Simulation summary

1. Sc5GaN6 (space group C2/m): r2SCAN V/N 11 Å³ per atom
2. Rh4Ni (space group R-3m): PET-OMat-S (machine-learned potential) formation enthalpy 0.0 eV per atom
3. PbZnO2 (space group P4mm), with the lattice vectors of SnZnO2: HSE06 calculated direct band gap 2.470 eV
4. LaAlSe2 (space group Cm), at a pressure of 1.5 GPa: MS2 median of the optical transition energies 3.253 eV